Q: What does HSE06 hybrid DFT give for the complex formed by a B vacancy and O incorporated on the N sublattice in h-BN (at the measured lattice, charge 0, spin 1, about C2v symmetry, nucleus: B with 3 N at 1.40 to 1.46 Å, 1.4 Å from the atom with the most spin, mean of 2 alike)?
A: The CQ(¹¹B) is 3.49 MHz, the asymmetry parameter η is 0.18, the Voronoi spin population of the atom is 0.003 electrons, the spin-up minus spin-down s occupation in the atom's PAW sphere is -0.002 electrons and the p-projected spin magnetization within the atom's PAW sphere is -0.005 electrons.